First-principles data

rev-vdW-DF2//r2SCAN+rVV10 gives the reaction SiH4(g) + H* → SiH3* + H2(g) (exchange with a surface group; the molecule's Si atom gives one of its own H atoms to the leaving group, and takes the surface's) at a surface Si atom on H-covered Si(001)-2×1 (2.36 nm² cell) (remark: not checked against measurements) an adsorption energy before reaction, E(adsorbed) − E(separated) of -0.20 eV, an E(separated products) − E(separated reactants) of -0.21 eV, an energy of the adsorbed products relative to the separated reactants, before desorption of -0.24 eV and an energy cost of desorbing the gaseous product from the surface of 0.03 eV.